First-principles data

| Compound | Space group | Functional | Remark | Formation energy [eV per atom] |
|---|---|---|---|---|
| AgAuCdSiS4 | I-4, No. 82 | AM05 | doubtful: it includes the strain energy of another functional's geometry | -0.33 |
| In2Te2BrI | Cm, No. 8 | r2SCAN+D3(BJ) | - | -0.70 |
| HfZrMo2Si2 | I4mm | hybrid DFT (HSE06) | - | -0.68 |
| CdCu2GeTeSe3 | Cm, No. 8 | DFT (PBEsol) | - | -0.26 |